DFT results

According to LAK on r2SCAN geometries, an O atom (bonded to 1 In, 1 Ga and 1 Zn at 1.79 to 2.15 Å) in a-InGaZnO$_4$ obtained at a quenching rate of 3 K ps⁻¹ (undefected host, quenched structure no. 5) (remark: such values missed their lab check; a learned potential made the glass) has an oxygen-17 quadrupolar coupling C_Q of 5.06 MHz.